At the r2SCAN meta-GGA level, a neutral Ru vacancy in RuOsSe4 (space group P2/m) (24-atom cell, from the pure elements) shows a formation energy of 2.27 eV.